First-principles data

| compound | symmetry | case | theory | remark | defect formation energy [eV] |
|---|---|---|---|---|---|
| TiMo7N8 | P3m1 | neutral N vacancy (site 3 of 4), 32-atom cell, from the pure elements | PET-MAD-S 1.6 (machine-learned potential) | - | 2.12 |
| WSeTe | P6₃mc | neutral tungsten-on-tellurium antisite defect, relative to the pure elements, supercell of 24 atoms | PBE | doubtful: it includes the strain energy of another functional's geometry | 4.68 |
| Ta₂WMoSe₈ | Pmm2 | neutral selenium monovacancy (next to 2 Mo and 1 Ta), relative to the pure elements, supercell of 24 atoms | vdW-DF-C09 | doubtful: it includes the strain energy of another functional's geometry | 3.04 |
| Mg3Zn3S5Se | P3m1 | neutral Se-on-S antisite (site 5 of 5), 36-atom cell, from the pure elements | r²SCAN | - | 0.24 |
| Sn₅SiGe₆ | P31m | neutral germanium monovacancy (site 1 of 3), relative to the pure elements, supercell of 36 atoms | PET-OMat-S (machine-learned potential) | - | 2.02 |
| PbCdSnTe3 | P3m1 | neutral Te vacancy (next to 3 Pb and 3 Sn), 24-atom cell, from the pure elements | PBEsol | doubtful | 1.83 |
| wurtzite BN | - | neutral hydrogen interstitial, N-rich limit, 36-atom supercell | PBE+D3 | doubtful: it includes the strain energy of another functional's geometry | 5.08 |
| CsGaTe₂ | C2/c | neutral lithium interstitial, relative to the pure elements, supercell of 32 atoms | PBEsol | - | 0.06 |
| Cs₂AgAlCl₆ | Fm3̄m | neutral silver monovacancy, relative to the pure elements, supercell of 40 atoms | PBE+D3(BJ) | doubtful: it includes the strain energy of another functional's geometry | 0.85 |
| La₄MgOS₆ | P6₃mc | neutral magnesium-on-lanthanum antisite defect (10-fold site), relative to the pure elements, supercell of 24 atoms | r²SCAN | - | 4.76 |
| Zn5Se2Te3 | Cm | neutral Zn vacancy (site 1 of 5), 30-atom cell, from the pure elements | SevenNet-0+D3(BJ) (machine-learned potential) | - | 2.01 |
| TiTaAlC | P63mc | neutral Ti vacancy, 32-atom cell, from the pure elements | PBE | - | 4.82 |
| GeC3Si6 | Cm | neutral Si vacancy (site 6 of 6), 30-atom cell, from the pure elements | PET-OMat-S (machine-learned potential) | - | 1.42 |
| AuIn₄ | I4/mmm | neutral gold monovacancy, In-rich limit, 25-atom supercell | r²SCAN | - | -0.37 |
| Be₂Al₃GaO₈ | Pm | neutral aluminum monovacancy (site 1 of 3), relative to the pure elements, supercell of 42 atoms | MACE-MPA-0 (machine-learned potential) | - | 11.59 |
| Ga₂Al₂AsSb₃ | Pm | neutral antimony monovacancy (site 3 of 3), relative to the pure elements, supercell of 32 atoms | PBEsol+D3(BJ) | doubtful: it includes the strain energy of another functional's geometry | 2.83 |
| Mo₂S₂SeTe | P3m1 | neutral molybdenum monovacancy (next to 3 S and 3 Te), relative to the pure elements, supercell of 24 atoms | LDA | doubtful: it includes the strain energy of another functional's geometry | 3.83 |
| Zr₂Ti₃N₅ | R3̄m | neutral hydrogen interstitial, relative to the pure elements, supercell of 40 atoms | PBEsol | - | 1.68 |
| TiNbN₂ | I4₁/amd | neutral nitrogen monovacancy, relative to the pure elements, supercell of 32 atoms | WC | doubtful: it includes the strain energy of another functional's geometry | 2.77 |
| Ta₃NbSi₄C₈ | P3m1 | neutral niobium-on-silicon antisite defect (site 2 of 4), relative to the pure elements, supercell of 48 atoms | PBE | - | 0.61 |
| SnGeSe2 | Pmc21 | neutral Ge interstitial, 32-atom cell, from the pure elements | SCAN | doubtful: it includes the strain energy of another functional's geometry | 2.09 |
| SnGeO₄ | Pnc2 | neutral oxygen monovacancy (next to 2 Ge and 1 Sn), relative to the pure elements, supercell of 24 atoms | SevenNet-l3i5 (machine-learned potential) | - | 3.92 |
| BaB₂S₄ | Cc | neutral boron monovacancy (3-fold site), relative to the pure elements, supercell of 28 atoms | MACE-MPA-0 (machine-learned potential) | - | 2.36 |
| MoN | P6₃/mmc | neutral oxygen interstitial, -0.8% biaxial (0001) strain, 32-atom supercell, Mo-rich conditions | r²SCAN | - | 3.04 |
| Mg₄CdSe₅ | Cm | neutral cadmium-on-magnesium antisite defect (site 3 of 4), relative to the pure elements, supercell of 30 atoms | MACE-MPA-0 (machine-learned potential) | - | 1.28 |
| ZrTiSi₄ | Amm2 | neutral zirconium interstitial, relative to the pure elements, supercell of 30 atoms | optB88-vdW | doubtful: it includes the strain energy of another functional's geometry | 6.03 |
| LiCuO | C2/m | neutral copper-on-lithium antisite defect (5-fold site), relative to the pure elements, supercell of 24 atoms | SevenNet-l3i5 (machine-learned potential) | - | 1.68 |
| TiHf₂NbO₈ | C2/m | neutral oxygen monovacancy (next to 1 Hf, 1 Nb and 1 Ti), relative to the pure elements, supercell of 36 atoms | LDA | - | 6.49 |
| GeSiO₄ | Pc | neutral silicon-on-germanium antisite defect, relative to the pure elements, supercell of 24 atoms | PBE | - | -3.56 |
| TiVCo2Si2 | Pmn21 | neutral Ti-on-V antisite, 24-atom cell, from the pure elements | optB86b-vdW | doubtful: it includes the strain energy of another functional's geometry | -0.74 |
| Zn₄TeSe₃ | P4̄3m | neutral selenium monovacancy, relative to the pure elements, supercell of 32 atoms | PBE | - | 3.09 |
| HfTiB₂ | P2₁/m | neutral titanium monovacancy, relative to the pure elements, supercell of 32 atoms | PBEsol | doubtful: it includes the strain energy of another functional's geometry | 5.16 |